First-principles data

compound	space group	case	method	remark	result
Mo3N2	R-3m	C_N defect, 1 in 14	r2SCAN meta-GGA	-	density of states within about 0.4 eV of the Fermi level 0.488 states/eV per atom
ScRuCo2C	P4/mmm	-	r2SCAN meta-GGA	-	transverse speed of sound in a polycrystal 3.676 km/s; elastic Debye temperature 534.2 K
Ti2MnPt2PdAl2	P-4m2	neutral V_Pt defect (next to 4 Al, 4 Pd and 4 Ti), 32-atom cell	r2SCAN meta-GGA	-	density of states within about 0.4 eV of the Fermi level 0.426 states/eV per atom
Ta6Nb	C2/m	-	SevenNet-l3i5 (machine-learned potential)	without LO-TO splitting	top optical phonon 170 cm⁻¹
Mn3Ga4(10-11)	R-3m	3.5 Å film	r²SCAN+rVV10	-	net moment 1.6 μB per atom
RbCO2	Pbam	(010) surface, 16.9 Å film	HSE06 hybrid DFT	-	theoretical band gap 0.0 eV
BaScAs	P4/nmm	Sb_As defect, 1 in 8	DFT (PBEsol)	-	density of states within about 0.4 eV of the Fermi level 1.095 states/eV per atom
Pt4Ag5	I4/mmm	-	EAM (force field)	-	bulk modulus 153 GPa
TiCoSi	C2/m	-	TM	-	density of states within about 0.4 eV of the Fermi level 0.677 states/eV per atom
TaRuGe(11-20)	P-6m2	6.4 Å film	HSE06 hybrid DFT	-	density of states within about 0.2 eV of the Fermi level 0.528 states/eV per atom
CaMgRuH6	F-43m	-	B3PW91	-	theoretical widest gap near the Fermi level 4.457 eV; theoretical gap between filled and empty levels 4.457 eV
NaNiF3	Cmcm	neutral V_F defect (site 1 of 2), 30-atom cell	r2SCAN meta-GGA	not the ground state; doubtful: two programs disagree under PBEsol	theoretical gap between filled and empty levels 0.995 eV
ScZrS(100)	P4/nmm	7.2 Å film	AM05	-	density of states within about 0.2 eV of the Fermi level 1.229 states/eV per atom
Ba3Ca(11-20)	P-6m2	4.2 Å film	HSE06 hybrid DFT	doubtful: a label or description may not fit the structure that was computed	density of states within about 0.2 eV of the Fermi level 1.281 states/eV per atom
monoclinic AlNbO4	-	Sn_Al defect, 1 in 6	TM	-	net spin moment of the cell 1.002 μB; largest spin moment on one atom 0.609 μB
CaMnRuSi2	I-4m2	-	PET-OMat-S (machine-learned potential)	-	elastic constant C44 69.29 GPa; Poisson's ratio (Hill average) 0.258; longitudinal speed of sound in a polycrystal 6.079 km/s; transverse speed of sound in a polycrystal 3.474 km/s; elastic Debye temperature 449.4 K
K2MgZrS4	P2/m	-	r2SCAN meta-GGA	-	mean electron mass 0.62 electron masses
Sr2Ag3In6	P31m	neutral V_Sr defect, 33-atom cell, from the pure elements	DFT (PBEsol)	-	defect formation energy 2.8 eV
La2Ni3AlGe4	C222	In substituting for Ge (site 1 of 3), 1 in 12	LAK	-	density of states within about 0.4 eV of the Fermi level 0.399 states/eV per atom
CsTlTeSe2(010)	C2/m	8.1 Å film	HSE06 hybrid DFT	-	ionization potential 4.1 eV
Na2TaBiO6	R3	Pb_Na defect (site 2 of 2), 1 in 8	r2SCAN meta-GGA	-	substitution energy 1.5 eV
HfGeSi2O8	Cmm2	-	SevenNet-0 (machine-learned potential)	-	shear modulus (Hill average) 129.9 GPa; Young's modulus (Hill average) 330.1 GPa; Poisson's ratio (Hill average) 0.271; longitudinal speed of sound in a polycrystal 8.130 km/s; transverse speed of sound in a polycrystal 4.558 km/s; elastic Debye temperature 709.8 K
Pb3SnSSe3	Pmm2	neutral S_i defect, 32-atom cell, from the pure elements	MACE-MPA-0 (machine-learned potential)	-	defect formation energy 0.9 eV
Zr2Zn3(100)	Fdd2	9.3 Å film	r2SCAN meta-GGA	-	mean distance to the nearest neighbour 2.631 Å; distance between the film's outermost nuclei 8.429 Å; shortest distance between two atoms 2.487 Å